| Compound | Space group | Theory | Remark | Energy of mixing from AcLaTl2Se4 and AcLaTl2S4 in the P2/m structure [meV/atom] |
|---|---|---|---|---|
| AcLaTl2SeS3 | Pm | optB86b-vdW | doubtful: it includes the strain energy of another functional's geometry | -0.128 |